r²SCAN gives MgZn3Se4 (P-43m) a conduction-band effective mass of 0.15 mₑ. r²SCAN predicts that Tl2ZnF4 (I4/mmm) (-1% biaxial strain in the (001) plane) has an onset energy of strong light absorption (abs. coeff. 10/μm) of 4.218 eV, a reflectance (589 nm) of 10.33 %, a refractive index at 589 nm of 1.947, an imaginary refractive index (589 nm) of 0.000, a refractive index at 193 nm of 1.855 and an imaginary refractive index (193 nm) of 0.785.